LiAsVO4 (Cmcm) / PBE+U / ΔHf: -2.10 eV atom⁻¹